## LuAuSi (space group P6̄m2, no. 187), structure optimized with r2SCAN
PBEsol + Boltzmann transport with a constant mean free path results
remark: not checked against measurements
Δρ⊥/ρ0 (orbital, averaged over three axes, Bλ = 100 T·nm): 1.5 %
Δρ⊥/ρ0 (orbital, averaged over three axes, Bλ = 1000 T·nm): 77 %
orbital Δρ∥/ρ0 averaged over three axes at Bℓ = 100 T·nm: 0.21 %
orbital Δρ∥/ρ0 averaged over three axes at Bℓ = 1000 T·nm: 4.3 %

## L10 TiGa, structure optimized with r2SCAN
LAK + Boltzmann transport with a constant mean free path results
remark: not checked against measurements
Δρ⊥/ρ0 (orbital, averaged over three axes, Bλ = 100 T·nm): 0.47 %
Δρ⊥/ρ0 (orbital, averaged over three axes, Bλ = 1000 T·nm): 18 %
orbital Δρ∥/ρ0 averaged over three axes at Bℓ = 100 T·nm: 0.29 %
orbital Δρ∥/ρ0 averaged over three axes at Bℓ = 1000 T·nm: 8.1 %

## LuAgSn (space group P6̄2m, no. 189), structure optimized with r2SCAN
LAK + Boltzmann transport with a constant mean free path results
remark: not checked against measurements
Δρ⊥/ρ0 (orbital, averaged over three axes, Bλ = 100 T·nm): 1.3 %
Δρ⊥/ρ0 (orbital, averaged over three axes, Bλ = 1000 T·nm): 72 %
orbital Δρ∥/ρ0 averaged over three axes at Bℓ = 100 T·nm: 0.41 %
orbital Δρ∥/ρ0 averaged over three axes at Bℓ = 1000 T·nm: 12 %

## La₂Rh₇ (space group R3̄m, no. 166), structure optimized with r2SCAN
r2SCAN+SOC + Boltzmann transport with a constant mean free path results
remark: not checked against measurements
Δρ⊥/ρ0 (orbital, averaged over three axes, Bλ = 100 T·nm): 4.3 %
Δρ⊥/ρ0 (orbital, averaged over three axes, Bλ = 1000 T·nm): 80 %
orbital Δρ∥/ρ0 averaged over three axes at Bℓ = 100 T·nm: 2.1 %
orbital Δρ∥/ρ0 averaged over three axes at Bℓ = 1000 T·nm: 30 %

## Ba₃Ge₂N₂ (space group P2₁/m, no. 11), relaxed using the r2SCAN functional, b the shortest axis and c the longest
LAK + Boltzmann transport with a constant mean free path results
remark: not checked against measurements; without dispersion, so weakly bound layers or chains may lie too far apart
Δρ⊥/ρ0 (orbital, averaged over three axes, Bλ = 100 T·nm): 1.4 %
Δρ⊥/ρ0 (orbital, averaged over three axes, Bλ = 1000 T·nm): 65 %
orbital Δρ∥/ρ0 averaged over three axes at Bℓ = 100 T·nm: 1.6 %
orbital Δρ∥/ρ0 averaged over three axes at Bℓ = 1000 T·nm: 59 %

## Ni3Sn4 (space group C2/m), r2SCAN structure, axes b < c < a
LAK + Boltzmann transport with a constant mean free path results
remark: not checked against measurements
Δρ⊥/ρ0 (orbital, averaged over three axes, Bλ = 100 T·nm): 1.5 %
Δρ⊥/ρ0 (orbital, averaged over three axes, Bλ = 1000 T·nm): 42 %
orbital Δρ∥/ρ0 averaged over three axes at Bℓ = 100 T·nm: 0.76 %
orbital Δρ∥/ρ0 averaged over three axes at Bℓ = 1000 T·nm: 21 %

## LaRh₃ (space group R3̄m, no. 166), structure optimized with r2SCAN
r2SCAN + Boltzmann transport with a constant mean free path results
remark: not checked against measurements
Δρ⊥/ρ0 (orbital, averaged over three axes, Bλ = 100 T·nm): 3.0 %
Δρ⊥/ρ0 (orbital, averaged over three axes, Bλ = 1000 T·nm): 64 %
orbital Δρ∥/ρ0 averaged over three axes at Bℓ = 100 T·nm: 1.3 %
orbital Δρ∥/ρ0 averaged over three axes at Bℓ = 1000 T·nm: 22 %

## Ca₂Pt₂Cd (space group Immm, no. 71), structure optimized with r2SCAN, axes chosen so that c > b > a
r2SCAN+SOC + Boltzmann transport with a constant mean free path results
remark: not checked against measurements
Δρ⊥/ρ0 (orbital, averaged over three axes, Bλ = 100 T·nm): 0.68 %
Δρ⊥/ρ0 (orbital, averaged over three axes, Bλ = 1000 T·nm): 25 %
orbital Δρ∥/ρ0 averaged over three axes at Bℓ = 100 T·nm: 0.17 %
orbital Δρ∥/ρ0 averaged over three axes at Bℓ = 1000 T·nm: 6.0 %

## Sr₂Au₆Zn₃ (space group R3̄c, no. 167), structure optimized with r2SCAN
LAK + Boltzmann transport with a constant mean free path results
remark: not checked against measurements
Δρ⊥/ρ0 (orbital, averaged over three axes, Bλ = 100 T·nm): 6.9 %
Δρ⊥/ρ0 (orbital, averaged over three axes, Bλ = 1000 T·nm): 120 %
orbital Δρ∥/ρ0 averaged over three axes at Bℓ = 100 T·nm: 3.9 %
orbital Δρ∥/ρ0 averaged over three axes at Bℓ = 1000 T·nm: 51 %

## L12 LaPd3 (space group Pm-3m), r2SCAN structure
PBEsol + Boltzmann transport with a constant mean free path results
remark: not checked against measurements
Δρ⊥/ρ0 (orbital, averaged over three axes, Bλ = 100 T·nm): 0.18 %
Δρ⊥/ρ0 (orbital, averaged over three axes, Bλ = 1000 T·nm): 12 %
orbital Δρ∥/ρ0 averaged over three axes at Bℓ = 100 T·nm: 0.24 %
orbital Δρ∥/ρ0 averaged over three axes at Bℓ = 1000 T·nm: 14 %

## TlMo6Se8 (space group R-3), r2SCAN structure
HSE06 + Boltzmann transport with a constant mean free path results
remark: not checked against measurements
Δρ⊥/ρ0 (orbital, averaged over three axes, Bλ = 100 T·nm): 1.5 %
Δρ⊥/ρ0 (orbital, averaged over three axes, Bλ = 1000 T·nm): 40 %
orbital Δρ∥/ρ0 averaged over three axes at Bℓ = 100 T·nm: 0.56 %
orbital Δρ∥/ρ0 averaged over three axes at Bℓ = 1000 T·nm: 14 %

## BaIrGe₃ (space group I4mm, no. 107), structure optimized with r2SCAN
r2SCAN + Boltzmann transport with a constant mean free path results
remark: not checked against measurements
Δρ⊥/ρ0 (orbital, averaged over three axes, Bλ = 100 T·nm): 0.61 %
Δρ⊥/ρ0 (orbital, averaged over three axes, Bλ = 1000 T·nm): 27 %
orbital Δρ∥/ρ0 averaged over three axes at Bℓ = 100 T·nm: 0.27 %
orbital Δρ∥/ρ0 averaged over three axes at Bℓ = 1000 T·nm: 9.4 %

## Pt₃Tl₂ (space group P6₃/mmc, no. 194), structure optimized with r2SCAN
r2SCAN+SOC + Boltzmann transport with a constant mean free path results
remark: not checked against measurements
Δρ⊥/ρ0 (orbital, averaged over three axes, Bλ = 100 T·nm): 4.5 %
Δρ⊥/ρ0 (orbital, averaged over three axes, Bλ = 1000 T·nm): 110 %
orbital Δρ∥/ρ0 averaged over three axes at Bℓ = 100 T·nm: 1.2 %
orbital Δρ∥/ρ0 averaged over three axes at Bℓ = 1000 T·nm: 11 %

## CaAuBi (space group F4̄3m, no. 216), structure optimized with r2SCAN
HSE06 + Boltzmann transport with a constant mean free path results
remark: not checked against measurements; without dispersion, so weakly bound layers or chains may lie too far apart; its Fermi surface is small, so slight doping could change this greatly
Δρ⊥/ρ0 (orbital, averaged over three axes, Bλ = 100 T·nm): 8.1 %
Δρ⊥/ρ0 (orbital, averaged over three axes, Bλ = 1000 T·nm): 380 %
orbital Δρ∥/ρ0 averaged over three axes at Bℓ = 100 T·nm: 7.8 %
orbital Δρ∥/ρ0 averaged over three axes at Bℓ = 1000 T·nm: 140 %

## LaNi₂Al₃ (space group Cmcm, no. 63), r2SCAN-relaxed structure, c < b < a
HSE06 + Boltzmann transport with a constant mean free path results
remark: not checked against measurements
Δρ⊥/ρ0 (orbital, averaged over three axes, Bλ = 100 T·nm): 2.0 %
Δρ⊥/ρ0 (orbital, averaged over three axes, Bλ = 1000 T·nm): 56 %
orbital Δρ∥/ρ0 averaged over three axes at Bℓ = 100 T·nm: 1.1 %
orbital Δρ∥/ρ0 averaged over three axes at Bℓ = 1000 T·nm: 19 %

## B2 LuZn, structure optimized with r2SCAN
HSE06 + Boltzmann transport with a constant mean free path results
remark: not checked against measurements
Δρ⊥/ρ0 (orbital, averaged over three axes, Bλ = 100 T·nm): 1.3 %
Δρ⊥/ρ0 (orbital, averaged over three axes, Bλ = 1000 T·nm): 22 %
orbital Δρ∥/ρ0 averaged over three axes at Bℓ = 100 T·nm: 0.25 %
orbital Δρ∥/ρ0 averaged over three axes at Bℓ = 1000 T·nm: 5.2 %

## YRh₃B₂ (space group P6/mmm, no. 191), structure optimized with r2SCAN
LAK + Boltzmann transport with a constant mean free path results
remark: not checked against measurements
Δρ⊥/ρ0 (orbital, averaged over three axes, Bλ = 100 T·nm): 1.3 %
Δρ⊥/ρ0 (orbital, averaged over three axes, Bλ = 1000 T·nm): 45 %
orbital Δρ∥/ρ0 averaged over three axes at Bℓ = 100 T·nm: 0.59 %
orbital Δρ∥/ρ0 averaged over three axes at Bℓ = 1000 T·nm: 15 %

## CaIr₂B₂ (space group Fddd, no. 70), structure optimized with r2SCAN, axes chosen so that c > b > a
LAK + Boltzmann transport with a constant mean free path results
remark: not checked against measurements
Δρ⊥/ρ0 (orbital, averaged over three axes, Bλ = 100 T·nm): 1.5 %
Δρ⊥/ρ0 (orbital, averaged over three axes, Bλ = 1000 T·nm): 52 %
orbital Δρ∥/ρ0 averaged over three axes at Bℓ = 100 T·nm: 0.77 %
orbital Δρ∥/ρ0 averaged over three axes at Bℓ = 1000 T·nm: 14 %

## BaPt₂Ga₂ (space group P2₁/c, no. 14), r²SCAN geometry, b < c < a setting
r2SCAN+SOC + Boltzmann transport with a constant mean free path results
remark: not checked against measurements
Δρ⊥/ρ0 (orbital, averaged over three axes, Bλ = 100 T·nm): 2.3 %
Δρ⊥/ρ0 (orbital, averaged over three axes, Bλ = 1000 T·nm): 69 %
orbital Δρ∥/ρ0 averaged over three axes at Bℓ = 100 T·nm: 1.0 %
orbital Δρ∥/ρ0 averaged over three axes at Bℓ = 1000 T·nm: 21 %

## ScNiGe (space group Pnma, no. 62), relaxed using the r2SCAN functional, b the shortest axis and c the longest
r2SCAN+SOC + Boltzmann transport with a constant mean free path results
remark: not checked against measurements
Δρ⊥/ρ0 (orbital, averaged over three axes, Bλ = 100 T·nm): 2.6 %
Δρ⊥/ρ0 (orbital, averaged over three axes, Bλ = 1000 T·nm): 50 %
orbital Δρ∥/ρ0 averaged over three axes at Bℓ = 100 T·nm: 0.89 %
orbital Δρ∥/ρ0 averaged over three axes at Bℓ = 1000 T·nm: 15 %

## TaReSi (space group P6̄2m, no. 189), structure optimized with r2SCAN
PBEsol + Boltzmann transport with a constant mean free path results
remark: not checked against measurements
Δρ⊥/ρ0 (orbital, averaged over three axes, Bλ = 100 T·nm): 2.0 %
Δρ⊥/ρ0 (orbital, averaged over three axes, Bλ = 1000 T·nm): 45 %
orbital Δρ∥/ρ0 averaged over three axes at Bℓ = 100 T·nm: 0.93 %
orbital Δρ∥/ρ0 averaged over three axes at Bℓ = 1000 T·nm: 16 %

## YSi2 (space group P6/mmm), r2SCAN structure
LAK + Boltzmann transport with a constant mean free path results
remark: not checked against measurements; the lattice has imaginary phonons at 295 K in one or more functionals
Δρ⊥/ρ0 (orbital, averaged over three axes, Bλ = 100 T·nm): 1.2 %
Δρ⊥/ρ0 (orbital, averaged over three axes, Bλ = 1000 T·nm): 34 %
orbital Δρ∥/ρ0 averaged over three axes at Bℓ = 100 T·nm: 0.80 %
orbital Δρ∥/ρ0 averaged over three axes at Bℓ = 1000 T·nm: 18 %

## LaAl (space group Cmcm), r2SCAN structure, axes c < b < a
PBEsol + Boltzmann transport with a constant mean free path results
remark: not checked against measurements
Δρ⊥/ρ0 (orbital, averaged over three axes, Bλ = 100 T·nm): 5.9 %
Δρ⊥/ρ0 (orbital, averaged over three axes, Bλ = 1000 T·nm): 130 %
orbital Δρ∥/ρ0 averaged over three axes at Bℓ = 100 T·nm: 2.1 %
orbital Δρ∥/ρ0 averaged over three axes at Bℓ = 1000 T·nm: 25 %

## Zr₅Sn₃B (space group P6₃/mcm, no. 193), structure optimized with r2SCAN
r2SCAN + Boltzmann transport with a constant mean free path results
remark: not checked against measurements
Δρ⊥/ρ0 (orbital, averaged over three axes, Bλ = 100 T·nm): 3.9 %
Δρ⊥/ρ0 (orbital, averaged over three axes, Bλ = 1000 T·nm): 66 %
orbital Δρ∥/ρ0 averaged over three axes at Bℓ = 100 T·nm: 1.7 %
orbital Δρ∥/ρ0 averaged over three axes at Bℓ = 1000 T·nm: 20 %

## IrPdB (space group Fdd2, no. 43), at the r2SCAN equilibrium geometry, lattice constants ordered c < a < b
LAK + Boltzmann transport with a constant mean free path results
remark: not checked against measurements
Δρ⊥/ρ0 (orbital, averaged over three axes, Bλ = 100 T·nm): 1.7 %
Δρ⊥/ρ0 (orbital, averaged over three axes, Bλ = 1000 T·nm): 51 %
orbital Δρ∥/ρ0 averaged over three axes at Bℓ = 100 T·nm: 0.96 %
orbital Δρ∥/ρ0 averaged over three axes at Bℓ = 1000 T·nm: 22 %

## Zr₅RuSb₃ (space group P6₃/mcm, no. 193), structure optimized with r2SCAN
r2SCAN + Boltzmann transport with a constant mean free path results
remark: not checked against measurements
Δρ⊥/ρ0 (orbital, averaged over three axes, Bλ = 100 T·nm): 6.5 %
Δρ⊥/ρ0 (orbital, averaged over three axes, Bλ = 1000 T·nm): 120 %
orbital Δρ∥/ρ0 averaged over three axes at Bℓ = 100 T·nm: 4.0 %
orbital Δρ∥/ρ0 averaged over three axes at Bℓ = 1000 T·nm: 44 %

## YNiC2 (space group Amm2), r2SCAN structure, axes a < b < c
HSE06 + Boltzmann transport with a constant mean free path results
remark: not checked against measurements; the lattice has imaginary phonons at 295 K in one or more functionals
Δρ⊥/ρ0 (orbital, averaged over three axes, Bλ = 100 T·nm): 0.42 %
Δρ⊥/ρ0 (orbital, averaged over three axes, Bλ = 1000 T·nm): 20 %
orbital Δρ∥/ρ0 averaged over three axes at Bℓ = 100 T·nm: 0.17 %
orbital Δρ∥/ρ0 averaged over three axes at Bℓ = 1000 T·nm: 10 %

## Heusler LiNi₂Sn, structure optimized with r2SCAN
r2SCAN+SOC + Boltzmann transport with a constant mean free path results
remark: not checked against measurements; the lattice has imaginary phonons at 295 K in one or more functionals
Δρ⊥/ρ0 (orbital, averaged over three axes, Bλ = 100 T·nm): 0.80 %
Δρ⊥/ρ0 (orbital, averaged over three axes, Bλ = 1000 T·nm): 21 %
orbital Δρ∥/ρ0 averaged over three axes at Bℓ = 100 T·nm: 0.12 %
orbital Δρ∥/ρ0 averaged over three axes at Bℓ = 1000 T·nm: 3.8 %

## ZrB12 (space group Fm-3m), r2SCAN structure
LAK + Boltzmann transport with a constant mean free path results
remark: not checked against measurements
Δρ⊥/ρ0 (orbital, averaged over three axes, Bλ = 100 T·nm): 0.26 %
Δρ⊥/ρ0 (orbital, averaged over three axes, Bλ = 1000 T·nm): 12 %
orbital Δρ∥/ρ0 averaged over three axes at Bℓ = 100 T·nm: 0.13 %
orbital Δρ∥/ρ0 averaged over three axes at Bℓ = 1000 T·nm: 5.5 %

## LiYCu₂P₂ (space group P3̄m1, no. 164), structure optimized with r2SCAN
HSE06 + Boltzmann transport with a constant mean free path results
remark: not checked against measurements; its Fermi surface is small, so slight doping could change this greatly
Δρ⊥/ρ0 (orbital, averaged over three axes, Bλ = 100 T·nm): 3.1 %
Δρ⊥/ρ0 (orbital, averaged over three axes, Bλ = 1000 T·nm): 170 %
orbital Δρ∥/ρ0 averaged over three axes at Bℓ = 100 T·nm: 1.2 %
orbital Δρ∥/ρ0 averaged over three axes at Bℓ = 1000 T·nm: 30 %

## full-Heusler ScPd₂Sn, structure optimized with r2SCAN
PBEsol + Boltzmann transport with a constant mean free path results
remark: not checked against measurements
Δρ⊥/ρ0 (orbital, averaged over three axes, Bλ = 100 T·nm): 1.2 %
Δρ⊥/ρ0 (orbital, averaged over three axes, Bλ = 1000 T·nm): 35 %
orbital Δρ∥/ρ0 averaged over three axes at Bℓ = 100 T·nm: 0.86 %
orbital Δρ∥/ρ0 averaged over three axes at Bℓ = 1000 T·nm: 22 %

## ScRuP (space group P6̄2m, no. 189), structure optimized with r2SCAN
r2SCAN+SOC + Boltzmann transport with a constant mean free path results
remark: not checked against measurements
Δρ⊥/ρ0 (orbital, averaged over three axes, Bλ = 100 T·nm): 0.45 %
Δρ⊥/ρ0 (orbital, averaged over three axes, Bλ = 1000 T·nm): 31 %
orbital Δρ∥/ρ0 averaged over three axes at Bℓ = 100 T·nm: 0.32 %
orbital Δρ∥/ρ0 averaged over three axes at Bℓ = 1000 T·nm: 18 %